{"formula": "(101) Ta5Nb2 surface", "sg": "I4/mmm, #139", "case": "9.7 Å thick layer", "xc": "r²SCAN+SOC", "electronic DOS in a window of about ±0.2 eV centered on the Fermi energy [states/eV per atom]": 1.031}
{"formula": "ScRhCu2", "sg": "I4/mmm, #139", "xc": "HSEsol", "electronic DOS in a window of about ±0.2 eV centered on the Fermi energy [states/eV per atom]": 0.254, "average electron speed at the Fermi level [10⁵ m/s]": 6.229}
{"formula": "CuNb2Se6", "sg": "C2/m, #12", "xc": "optB88-vdW", "electronic DOS in a window of about ±0.2 eV centered on the Fermi energy [states/eV per atom]": 0.362}
{"formula": "(110) Y3PdZn2 surface", "sg": "P4/mmm, #123", "case": "5.0 Å thick layer", "xc": "SG4", "electronic DOS in a window of about ±0.2 eV centered on the Fermi energy [states/eV per atom]": 1.204}
{"formula": "(100) CaPtGe surface", "sg": "Imm2, #44", "case": "10.8 Å thick layer", "xc": "hybrid DFT (HSE06)", "electronic DOS in a window of about ±0.2 eV centered on the Fermi energy [states/eV per atom]": 0.311}
{"formula": "(100) MgNiP surface", "sg": "P4/nmm, #129", "case": "7.5 Å thick layer", "xc": "r²SCAN+rVV10", "electronic DOS in a window of about ±0.2 eV centered on the Fermi energy [states/eV per atom]": 0.534}
{"formula": "Ir4Rh4Ni", "case": "(110)-cut slab, ~11 Å thick, indexed on the ordered crystal's axes, outermost Ir replaced by Zn", "xc": "HISS", "electronic DOS in a window of about ±0.2 eV centered on the Fermi energy [states/eV per atom]": 0.751}
{"formula": "HoAu2In", "sg": "Fm-3m", "xc": "WC", "electronic DOS in a window of about ±0.2 eV centered on the Fermi energy [states/eV per atom]": 2.050, "average electron speed at the Fermi level [10⁵ m/s]": 2.083, "spin polarisation near the Fermi level [%]": -76.60, "largest atomic spin magnetic moment [μB]": 3.561}
{"formula": "(0001) VNi3 surface", "sg": "P63/mmc, #194", "case": "8.2 Å thick layer", "xc": "r²SCAN+rVV10", "electronic DOS in a window of about ±0.2 eV centered on the Fermi energy [states/eV per atom]": 0.896}
{"formula": "(11-20) CaPtAs surface", "sg": "P-6m2, #187", "case": "8.4 Å thick layer", "xc": "DFT (LDA)", "electronic DOS in a window of about ±0.2 eV centered on the Fermi energy [states/eV per atom]": 0.672}
{"formula": "(110) Co3Ni2Si5 surface", "sg": "P4/mmm, #123", "case": "3.9 Å thick layer", "xc": "hybrid DFT (HSE06)", "remark": "doubtful", "electronic DOS in a window of about ±0.2 eV centered on the Fermi energy [states/eV per atom]": 0.321}
{"formula": "Pt2Si3", "sg": "P63/mmc, #194", "xc": "DFT (LDA)", "electronic DOS in a window of about ±0.2 eV centered on the Fermi energy [states/eV per atom]": 0.298}